Simulation summary

The (1 1 0) face of tetragonal Mo-Ir-Ni compound Mo5Ir4Ni [P4/mmm] (7.7 Å thick layer) was studied in r2SCAN, where its mean nearest-neighbour distance equals 2.598 Å, its z_max − z_min of the slab's atomic positions equals 5.675 Å and its min. internuclear distance equals 2.437 Å.
A neutral oxygen-site vacancy (VO) (2-fold site) in rhombohedral potassium strontium chromium oxide K2SrCr2O8 [R-3m] (52-site supercell) was studied in HSE06, where its net spin magnetic moment per cell equals 2 Bohr magnetons and its maximum local spin moment equals 1.923 Bohr magnetons.
Within PBEsol+SOC, a nanosheet of monoclinic calcium manganese bromide Ca2MnBr6 [C2/m] (1 layer thick) is found to have a total magnetic moment per atom of 0.56 μB per atom.
A (010) thin film of Mo-Cr compound MoCr (≈11-Å-thick layer, film plane {110} in the underlying cubic frame, outermost Cr exchanged for Ta) was studied in rSCAN, where its work function Φ equals 5.11 eV.
Within PET-MAD-S 1.6 (machine-learned potential), orthorhombic Cu-Pd-Au-Sn compound Cu4Pd2AuSn [Amm2] is found to have a bulk modulus B of 131 GPa.
The (0 1 0) face of monoclinic iron bismuth fluoride FeBi2F8 [C2/m] (11.0 Å thick layer) was studied in r2SCAN+rVV10, where its ionization potential (IP) equals 4.37 eV.
A neutral silicon-site vacancy (VSi) in orthorhombic K2SiAs2 [Ibam] (30-site supercell) was studied in r2SCAN, where its average nearest-neighbor outward relaxation at the defect site equals -0.321 Å and its maximum displacement of a host atom from its unrelaxed position equals 0.495 Å.
The (10-10) face of hexagonal Ta-Ag-Al compound Ta2AgAl3 [P63/mmc] (13.4 Å thick layer) was studied in r2SCAN+SOC (remark: doubtful: it includes the strain energy of another functional's geometry), where its E_surf equals 2.18 J/m2.
A neutral silicon-site vacancy (VSi) (5-fold site) in tetragonal gadolinium gold silicide GdAu2Si2 [P4/nmm] (pure-element reservoirs, 30-atom supercell) was studied in PBEsol (remark: doubtful), where its formation energy E_f equals 1.53 eV.
Within PET-OMAD-S+D3(BJ) (machine-learned potential), InGa2Te3 [C2/m] is found to have an arithmetic mean of the Voigt and Reuss shear moduli of 16.32 GPa, a polycrystalline Young's modulus (Hill) of 41.67 GPa and a ν_H of 0.277.
B substituting for Se in Ta2Se [P4/nmm] (1 in 8) was studied in rVV10, where its ΔE_sub equals 1.16 eV.
Within r2SCAN, orthorhombic Ir-Co compound IrCo [Pnma] is found to have a total magnetic moment per atom of 1.04 μB per atom.
Within MACE-MPA-0 (machine-learned potential), orthorhombic Sc-Ni-Pt compound ScNi4Pt [Cmmm] is found to have a bulk modulus B of 166 GPa.
A neutral scandium interstitial (Sc_i) in cubic scandium zirconium oxide Sc3ZrO [Pm-3m] (pure-element reservoirs, 35-atom supercell) was studied in MACE-MPA-0 (machine-learned potential), where its formation energy E_f equals 3.42 eV.
monoclinic Pb2Sn2TeSe3 [Cm] was studied in vdW-DF-C09, where its theoretical band gap E_g equals 0.56 eV.
Within r2SCAN, the (010) surface of Sr6SeTe5 [C2/m] (13.9 Å film) is found to have an electron affinity χ of 2.50 eV.
Within PBEsol, the (0 1 0) face of orthorhombic TeSe [P212121] (6.6 Å thick layer) is found to have an E_surf of 0.13 J/m2.
monoclinic barium calcium iridium oxide BaCaIr2O8 [C2] was studied in MACE-MPA-0 (machine-learned potential), where its formation enthalpy equals -1.58 eV/atom.
Within SevenNet-0 (machine-learned potential), CuIn2PSe2 [I-4m2] is found to have an elastic stiffness coefficient c44 of 25.02 GPa, a ν_H of 0.325, a polycrystalline longitudinal sound velocity of 3.951 km s⁻¹, a polycrystalline shear wave velocity of 2.011 km s⁻¹ and a Debye temperature derived from elastic moduli of 227.4 K.
Within PBEsol, Ba8Sr6Ir [R-3] is found to have a density of states within about 0.4 eV of the Fermi energy of 1.278 states/eV per atom, an arithmetic mean of the Voigt and Reuss shear moduli of 6.67 GPa, a polycrystalline Young's modulus (Hill) of 16.66 GPa, an elastic stiffness coefficient c11 of 23.55 GPa, an elastic stiffness coefficient c12 of 6.30 GPa and an elastic stiffness coefficient c13 of 3.63 GPa.
Aluminum substituting for indium (AlIn) in cubic Hf-Fe-Rh-In compound HfFeRhIn [F-43m] (substitution level 1/8) was studied in r2SCAN (remark: doubtful: the average over energy may be far from the value at the Fermi level itself, and can even change the other way), where its density of states within about 0.4 eV of the Fermi energy equals 0.321 states/eV per atom.
Within PBEsol, the (010) surface of Mn2SbVO6 [P21/c] (5.4 Å film) (remark: not the ground state) is found to have a total magnetic moment per atom of 1.00 μB per atom.
In2FeCo9N3 [P-3m1] was studied in r2SCAN, where its formation enthalpy equals -0.04 eV/atom.
Within MACE-MPA-0 (machine-learned potential), the (100) surface of Fe5Ga [Cmmm] (3.9 Å film) is found to have an E_surf of 2.04 J/m2.
Within PBEsol, a neutral carbon-site vacancy (v_C) (next to 3 Ta and 3 Ti) in trigonal vanadium titanium tantalum carbide VTiTaC3 [P3m1] (pure-element reservoirs, 24-atom supercell) is found to have a formation energy E_f of 0.91 eV.
Aluminum substituting for gallium (AlGa) (next to 1 Ga and 3 Ir) in monoclinic Sc-Ir-Ga compound Sc3IrGa3 [C2/m] (substitution level 1/18) was studied in PET-OMAD-S (machine-learned potential), where its ΔE_sub equals -0.08 eV.
Within TM, calcium substituting for palladium (CaPd) (site 2 of 2) in D022 Pd3In (substitution level 1/24) (remark: doubtful: it includes the strain energy of another functional's geometry) is found to have a ΔE_sub of 0.08 eV.
Zr6C5O [C2/m] was studied in r2SCAN, where its unit cell dimension a equals 5.750 Å, its cell length b equals 9.957 Å, its c-axis length equals 5.749 Å, its ρ_calc equals 6.675 g/cm^3, its mean nearest-neighbour distance equals 2.311 Å and its ∠(a, c) of the conventional cell equals 109.6 °.
The (001) surface of TaNb2Si6 [C222] (19.7 Å film) was studied in MS-B86bl, where its work function Φ equals 3.96 eV.
The (100) surface of SrPdAuAs2 [P4/nmm] (4.5 Å film) was studied in PET-MAD-S 1.6 (machine-learned potential), where its E_surf equals 0.66 J/m2.
Indium substituting for silicon (InSi) in orthorhombic Li2CdSiO4 [Pmn21] (substitution level 1/4) was studied in HSE06, where its theoretical max. energy gap near E_F equals 2.986 eV, its theoretical energy separation between the highest filled and lowest empty states equals 0.854 eV, its net spin magnetic moment per cell equals 1 Bohr magnetons and its maximum local spin moment equals 0.438 Bohr magnetons.
tetragonal Ti-Ru-Cu compound Ti3Ru2Cu [P4/mmm] was studied in PET-OMAD-S (machine-learned potential), where its bulk modulus B equals 172 GPa.